Computed values

With DFT-PBEsol, we obtain for MoSnS2Te2 (C2) (remark: doubtful: it relaxed to a cell whose proportions differ from the given one's by over 8%) a computed band gap of 0.49 eV.